Simulation summary

When a parallel bilayer of H-WTe2 on H-MoTe2 in AbA AbA stacking (sites lettered from the bottom, anions in capitals, strained to a common lattice) is calculated with LDA (remark: not checked against measurements), the energy difference ΔE with respect to the AbA BcB stacking order is 85.71 meV per unit cell, the vdW gap d_vdW (atomic plane to atomic plane) is 4.209 angstrom and the potential step (top vacuum minus bottom vacuum) is 18.2 mV.

When gaseous TaCl2I (name: dichloroiodotantalum) is calculated with CCSD(T)//ωB97X-D3(BJ) (remark: not checked against measurements; probably a little low, as the bonds to iodine come out too short), the vertical electron detachment energy of the anion is 1.83 eV.

We ran HSE06-D3(BJ)//r2SCAN+rVV10 on the reaction N-H* + HfCpCl3 → N-HfCl3* + CpH (HfCpCl3 = trichloro(cyclopentadienyl)hafnium) on AlN(0001) with 0.75 ML NH2 + 0.25 ML NH3 on the surface Al atoms (1.00 nm² cell) (remark: not checked against measurements; the polar slab has an unscreened field) and found that its E(adsorbed products) − E(separated reactants) is -1.31 eV, its reaction energy from the separated reactants to the separated products is -0.94 eV and its desorption energy E_des of the gas-phase product is 0.37 eV.

We ran r2SCAN ΔSCF on r2SCAN+rVV10 geometries on a surface Mo atom (bonded to H and 10 Mo, and to 2 C of the adsorbate; 0.1 Å above the adsorbate-free surface's top heavy atom) beside intact adsorbed acetylacetone (enol) on bare Mo(110) surface (coverage 0.89 per nm²) (remark: its lab check passed, but had no case like this) and found that its Mo 3d5/2 XPS peak position on a Fermi-referenced binding-energy scale calibrated with one measured line is 227.79 eV, its E_B(Mo 3d5/2) − E_B(substrate Mo 3d5/2) is -0.10 eV, its Mo 3d5/2 BE shift from the substrate line (initial-state part only) is -0.02 eV and its screening component of the substrate-referenced molybdenum 3d5/2 binding-energy shift is -0.08 eV.

We ran r²SCAN on the As–vacancy pair (E center) (As_Si–V_Si) in Si-I (net spin 1 μB at charge 0 and 0 μB at charge -1) (remark: the spin is unsure; this method missed its lab check) and found that its (0/1−) thermodynamic transition level above the valence band edge is 0.59 eV and its (0/1−) thermodynamic transition level below the conduction band edge is 0.18 eV.

We ran r²SCAN on Be/O co-substituted wurtzite AlN (2.08% of cation sites Be, 2.08% of anion sites O) (stress-free, one quasi-random Al47BeN47O cell) (remark: the same calculation in r2SCAN+rVV10 missed its lab check) and found that its thickness coupling coefficient kt² is 6.6 %.

We ran r²SCAN on missing O atom with 2 H atoms added, near the boundary of amorphous HfO2 on amorphous SiO2 (0.3 Å into the amorphous HfO2 from interface 1) (remark: one site in one model; a metastable level in HSE06; the same calculation in HSE06 missed its lab check) and found that its (-1/-2) charge transition level above the VBM of amorphous HfO2 is 3.31 eV.

When an isolated pair of neutral O and Nb atoms (lowest electronic state found, relative to the separate atoms) is calculated with scalar-relativistic PBE0 (remark: not checked against measurements), the two-body interaction energy at 1 Å separation is 33.96 eV, the two-body interaction energy at 1.1 Å separation is 16.28 eV, the two-body interaction energy at 1.2 Å separation is 5.722 eV, the two-body interaction energy at 1.3 Å separation is -0.662 eV and the two-body interaction energy at 1.4 Å separation is -4.410 eV.

When the reaction SiClF3* → SiF3* + Cl* on Si-terminated IrSi(011) (axes b < a < c) is calculated with harmonic transition-state theory on RPBE//rev-vdW-DF2, the log10 of the backward rate constant in site⁻¹ s⁻¹ at 300 °C and unit coverages is -5.8 and the base-10 logarithm of the reactive sticking coefficient at 300 °C is -13.2.

When interstitial O at the Σ27 35.4° asymmetric GB (1 -4 1)/(-11 -4 5) in fcc Rh (site ranked 75 of 146 from the most stable by a learned potential, 1.09 solute atoms per nm²) is calculated with RPBE (remark: not checked against measurements), the solute energy relative to that at its most favourable site in bulk Rh (negative values indicate a segregation tendency) is -0.75 eV.

When the reaction MoCl5 → MoCl4* + Cl* at a full inhibitor layer of benzotriazole (bound by benzotriazole → C6H5N3*; 2.0 per nm²) on bare W(110) (1.48 nm² cell, gas at 10 Pa) is calculated with transition-state theory on r2SCAN+rVV10 (remark: not checked against measurements; an unconfirmed saddle; the inhibitors move aside, over an unknown barrier; with estimated vibrations), the log10 of net reaction events per site per second at 250 °C, disregarding competing reactions is 4.1, the log10 of net reaction events per site per second at 400 °C, disregarding competing reactions is 4.1 and the log10 of net reaction events per site per second at 550 °C, disregarding competing reactions is 4.0.

We ran HSE06 on r2SCAN geometries on an O atom (bonded to 1 In and 2 Ga; 3.01 Å from the defect) at an O vacancy holding two H (charge +2; as one H on metal and a hydroxyl; the missing O was bonded to 1 In, 1 Ga and 1 Zn; nearest metals Ga at 1.8 Å, In at 2.1 Å, Zn at 2.6 Å, Ga at 3.1 Å and Zn at 3.8 Å) in underdense amorphous InGaZnO4 of density 4.75 g/cm³ (remark: such values missed their lab check; a learned potential made the glass) and found that its ¹⁷O C_Q is 5.20 MHz.